Crystal & Symmetry & Theory & Remark & Result \\
\hline
Hf$_{5}$TiFe$_{4}$ & P4/mmm & r2SCAN & - & avg. Bader vol. (Hf) 15.4 Å3; avg. Bader vol. (Ti) 16.4 Å3; avg. Bader vol. (Fe) 17.4 Å3 \\
BaAu$_{4}$Si & Cmcm & r2SCAN & - & avg. Bader vol. (Ba) 24.1 Å3; avg. Bader vol. (Au) 24.4 Å3; avg. Bader vol. (Si) 14.4 Å3 \\
CaVB$_{4}$ & P6/mmm & r2SCAN & - & volume per atom 10 Å^3/atom \\
ScZr2Ni4Si4 & Immm & r2SCAN & - & ρλ product along the least favorable axis 39.1 ×10⁻¹⁶ Ω m² \\
Li$_{2}$SnS$_{3}$ & C2/c & r2SCAN + spin-orbit coupling & - & spin splitting ΔE$_{VB}$ 0.00 meV; linear spin-splitting coefficient for holes 0.00 eV Å; spin splitting of the conduction band 0.00 meV; spin-splitting coefficient α$_{CB}$ 0.00 eV Å \\
Ba4GaSn & P-1 & r2SCAN & metallic, and in good metals electrons carry most of the heat & bulk/shear modulus ratio 1.82; longitudinal sound velocity v$_{L}$ 2.53 km/s; transverse speed of sound 1.43 km/s; mean acoustic wave velocity 1.59 km/s; θ$_{Debye}$ 133 K; κ$_{L}$,min 0.24 W m⁻¹ K⁻¹ \\
La$_{4}$CuTe$_{3}$ & Cmmm & r2SCAN+rVV10 & - & density of states at the Fermi energy including spin-orbit interaction 0.74 per eV per atom \\
K$_{4}$Cu$_{3}$MgF$_{12}$ & Cmmm & r2SCAN & - & volume per atom 13 Å^3/atom \\
Ba$_{2}$PdPt & P2$_{1}$/m & r2SCAN & - & L* value 71; a* coordinate in CIELAB color space -2; CIELAB b* (+ yellow, − blue) 1; C* (CIELAB color) 3 \\
ZnMnCr$_{2}$O$_{6}$ & R3 & r2SCAN+U & - & bulk modulus B$_{0}$ 219 GPa \\
Nd2NCl3 & Pbcn & r2SCAN & - & minimum Nd–N interatomic distance 2.34 angstrom; minimum Nd–Cl interatomic distance 2.84 angstrom \\
HgGa$_{4}$As$_{4}$Se & R3m & HSE06 & - & theoretical electronic band gap 1.0 eV \\
K$_{3}$NpTi$_{2}$Se$_{6}$ & C2/m & r2SCAN+rVV10 & - & absolute local spin moment on Np including SOC 3.39 μB; absolute local spin moment on Ti including SOC 0.98 μB; net spin moment with SOC 5.88 μB per formula unit \\
AgAu$_{6}$Zn$_{2}$ & P-62m & r2SCAN & - & theoretical electronic band gap 0.0 eV \\
Ru$_{5}$AuAl$_{6}$ & Immm & r2SCAN & - & rigidity modulus 120 GPa; E-modulus 303 GPa; Poisson ratio 0.26; density ρ 8.83 g cm⁻³; B 209 GPa; universal anisotropy index (5G_V/G$_{R}$ + K$_{V}$/K$_{R}$ − 6) 0.02 \\
LaMnRhGe$_{2}$ & I-4m2 & r2SCAN & - & magnetic moment per atom 0.0 Bohr magnetons per atom \\
PuAlSiH & P-6m2 & r2SCAN & - & avg. Bader vol. (Pu) 20.9 Å3; avg. Bader vol. (Al) 6.9 Å3; avg. Bader vol. (Si) 27.7 Å3; avg. Bader vol. (H) 7.0 Å3 \\
LuScS$_{2}$Br$_{2}$ & Pmm2 & r2SCAN+rVV10 & - & conduction-band effective mass 1.70 m₀ \\
La$_{4}$ON$_{3}$ & Cmmm & r2SCAN & - & imaginary part of the interband dielectric function at 0.5 eV 1.7; imaginary part of the interband dielectric function at 0.75 eV 0.37; imaginary part of the interband dielectric function at 1 eV 0.16; imaginary part of the interband dielectric function at 1.25 eV 0.12; imaginary part of the interband dielectric function at 1.5 eV 0.16; imaginary part of the interband dielectric function at 2 eV 1.5 \\
magnesium aluminium oxide & Imma & HSE06 & - & theoretical electronic band gap 6.6 eV \\
Ba$_{3}$PtAu & C2/m & r2SCAN & - & minimum Ba–Pt interatomic distance 3.19 angstrom; minimum Ba–Au interatomic distance 3.35 angstrom \\
CuMnV$_{4}$O$_{12}$ & C2 & r2SCAN+U & - & distance to the convex hull 14 meV/atom; density ρ 3.53 g cm⁻³ \\
RhPd$_{2}$Cu$_{9}$ & P4/mmm & r2SCAN & - & avg. Bader vol. (Rh) 15.6 Å3; avg. Bader vol. (Pd) 15.6 Å3; avg. Bader vol. (Cu) 11.2 Å3 \\
La$_{8}$Ag$_{2}$C & C2/m & r2SCAN & - & Ag-site V$_{zz}$ 6.36 ×10²¹ V/m²; asymmetry parameter of the electric field gradient at Ag 0.67; C-site V$_{zz}$ -0.45 ×10²¹ V/m²; asymmetry parameter of the electric field gradient at C 0.63 \\